DFT results

GFN1-xTB (tight binding) predicts that ordered Sn0.5Ge2.5C (P3m1, #156) has an atomic volume of 16.9 Å^3/atom.
revTPSS predicts that WAs (I41md, #109) has an atomic volume of 16.0 Å^3/atom.